Computed values

PBE+U gives trigonal AgZnVF<sub>6</sub> in P-31c, #163 a net spin moment of 0.22 μB per atom.
DFT (r2SCAN) gives orthorhombic Sr<sub>2</sub>ScMnO<sub>5</sub>F in Pmmm, #47 (at the lattice parameters of Sr<sub>2</sub>GaMnO<sub>5</sub>F) a net spin moment of 0.30 μB per atom.
AM05 gives orthorhombic PdNi<sub>2</sub> in Immm, #71 (+1.5% strain applied along the [001] axis) a net spin moment of 0.58 μB per atom.
DFT (LDA) predicts that tetragonal MnFe<sub>5</sub>Ni<sub>6</sub> in P4/mmm, #123 has a net spin moment of 1.33 μB per atom.
DFT (LDA) predicts that monoclinic MnFePd<sub>3</sub>Co<sub>3</sub> in P2/m, #10 has a net spin moment of 1.48 μB per atom.
DFT-PBEsol gives orthorhombic BaSrRu<sub>2</sub>O<sub>6</sub> in Imm2, #44 (external pressure of 10 GPa) a net spin moment of 0.31 μB per atom.
AM05 predicts that Fe3Ni6GeSi2 in P-3m1 has a net spin moment of 0.76 μB per atom.
PBE+U predicts that hexagonal Eu<sub>3</sub>MnFeC<sub>6</sub> in P6<sub>3</sub>/m, #176 has a net spin moment of 1.64 μB per atom.
DFT (LDA) predicts that rhombohedral SbFeO<sub>3</sub> in R3m, #160 has a net spin moment of 0.49 μB per atom.
vdW-DF-cx predicts that orthorhombic MnZrO<sub>2</sub>Br<sub>2</sub> in Pmm2, #25 has a net spin moment of 0.00 μB per atom.
PBE+D3(BJ) predicts that trigonal HfMoCl<sub>6</sub> in P312, #149 (external pressure of 3 GPa) has a net spin moment of 0.25 μB per atom.
BLYP predicts that orthorhombic CrSnO<sub>4</sub> in Cmmm, #65 has a net spin moment of 0.33 μB per atom.